DFT results

Formula	Symmetry	System	Theory	Remark	Net spin moment of the cell [μB]	Largest spin moment on one atom [μB]
beta-gallium monoselenide	-	Bi atom occupying a Se lattice site (BiSe), 1 in 16	rSCAN	doubtful	0.392	0.148
Mg₃Zn₅S₅Te₃	P3m1	Sb atom occupying a Zn lattice site (SbZn) (site 5 of 5), 1 in 15	BEEF-vdW	-	0.984	0.218
dicalcium stannate	Pbam	Ag atom occupying a Ca lattice site (AgCa), 1 in 8	Hartree-Fock	-	1	0.791
wolframite-type nickel(II) molybdate	-	Si atom occupying an O lattice site (SiO) (next to 2 Mo and 1 Ni), 1 in 32	r2SCAN+rVV10	not the ground state	12	1.609
NaCuMnSe2	Cm	neutral Se-on-Cu antisite, 30-atom cell	GGA-PBEsol	-	1	3.944
lanthanum scandium oxide	P-6m2	neutral La-site vacancy (VLa), 45-atom cell	BEEF-vdW	-	2.985	0.120
LuScZrO₅	Cmc2₁	neutral Lu-site vacancy (VLu), 32-atom cell	WC	-	3	0.708
La2MoO5	I4/m	Nb substituting for Mo, 1 in 4	r2SCAN+rVV10	doubtful: the run may have ended in a false, metastable or unconverged electronic or spin state	3	0.383
K₂Li₄AsSb	Pmm2	Ge atom occupying a Sb lattice site (GeSb), 1 in 4	GGA-PBEsol	doubtful: the moment doesn't fit the electron count, so bands are partly filled on this k-mesh	0.778	0.203
RbLiZnSe₂	I-4m2	Sb atom occupying a Se lattice site (SbSe), 1 in 18	GGA-PBEsol	-	1	0.305
LiLa₂FeO₆	R-3	Cr atom occupying a Fe lattice site (CrFe), 1 in 4	GGA-PBEsol	not the ground state; doubtful	8	2.137
InGa₅P₃As₃	Pmm2	neutral P-site vacancy (VP) (next to 3 Ga and 1 In), 24-atom cell	TASK	doubtful	0.444	0.081